r2SCAN+rVV10 gives BaYbAsBr [R3m] a Fermi-level density of states of 0.71 per eV per atom.
r²SCAN predicts that TiNbCr [Imma] has a Fermi-level density of states of 0.98 per eV per atom.